Calculated properties

Compound  Case  Theory  Remark  Result
amorphous SiO2 with 4.1 OH per nm²  band of the Si-O stretch of OH bonded to Hf and Si (one mode per cell) at the reacting site before the step O-H* + O-HfCl3* → (O)2HfCl2* + HCl (earlier: HfCl4 binds at O-H and loses Cl as HCl), 1.5 nm² cell  rev-vdW-DF2  one small patch, and a learned potential made the glass  d_avg of the bonds involved in the stretching mode 1.687 Å
dissociative electron capture by IrF₃(OH) in the gas phase giving IrF₃ + OH⁻  -  B2GP-PLYP-D3(BJ)//ωB97X-D3(BJ)  not checked against measurements  0 K thermochemical limit for the reaction 1.51 eV
H-covered Si(110)  reaction SiHCl(g) + H* → SiH2Cl* (insertion in a surface bond) at a surface Si atom, 1.25 nm² supercell  r2SCAN+rVV10  -  ZPE shift of the forward reaction barrier, from the adsorbed state -0.02 eV; zero-point correction to ETS, with the separated reactants as the zero of energy 0.03 eV; change in the pre-reaction adsorption energy on including ZPE 0.06 eV; change in zero-point energy from the separated reactants to the product 0.12 eV
BH₃ on hydroxylated anatase TiO₂(001) with 4.7 terminal OH per nm²  coverage 0.78 × 10¹⁴ cm⁻², molecular state  r2SCAN+rVV10  the real surface's reconstruction is left out; at best metastable, as a reacted form is lower in r2SCAN+rVV10  Q_Bader(adsorbate), net 0.13 e; adsorbate-induced shift of the vacuum level 0.19 eV
amorphous phase of In-Ga-Zn-O with 4:1:1 cation stoichiometry  Ga atom (bonded to 4 O; to 5 O without the defect; 1.70 Å from the defect) at an O vacancy (charge 0; the missing O was bonded to 2 In and 2 Ga; nearest metals Ga at 1.5 Å, Ga at 1.7 Å, In at 2.3 Å, In at 2.4 Å and Ga at 3.4 Å)  HSE06 on r2SCAN geometries  such values missed their lab check; a learned potential made the glass; the structure isn't a minimum in HSE06  ⁷¹Ga quadrupolar coupling constant C_Q 15.5 MHz
the gas-phase protolysis Ga(CH3)3 + HCOOH → Ga(HCOO)(CH3)2 + CH4  -  transition-state theory with Eckart tunneling on r2SCAN-D4//ωB97X-D3(BJ)  the same calculation in ωB97M-V missed its lab check on rates; overstated, as the saddle lies below the reactants  log10(k∞/cm³ molecule⁻¹ s⁻¹) at 100 °C -9.5; log10(k∞/cm³ molecule⁻¹ s⁻¹) at 200 °C -10.1; log10(k∞/cm³ molecule⁻¹ s⁻¹) at 300 °C -10.7; log10(k∞/cm³ molecule⁻¹ s⁻¹) at 400 °C -11.2
rutile stannic oxide  diffusion of oxygen-site nitrogen via oxygen vacancies, path: the lowest for long-range travel along one line, charge +1  GGA-PBEsol  a rival form or path lies close; not checked against measurements  pressure derivative of the migration barrier, dE_m/dP -1.5 Å^3; biaxial strain sensitivity of the activation energy for migration, (001) plane, tension positive 63 meV/%; min. dE_m/dε over orientations (uniaxial stress ∥ [100], tensile ε > 0) -42 meV/%; upper limit over orientations of the slope of hopping barrier versus tensile strain, uniaxial loading along [100] 66 meV/%
W substituting for Ru at the Σ3 (112)[1-10] symmetric tilt grain boundary in CsCl-type RuAl  4.59 solute atoms per nm²  r2SCAN meta-GGA  the solute changed the boundary's structure  nearest-neighbor W-Ru distance (shortest) 2.41 Å; nearest-neighbor W-Al distance (shortest) 2.59 Å; Bader charge qB of the W impurity -0.44 e; additional expansion perpendicular to the boundary plane vs. the clean boundary 0.10 Å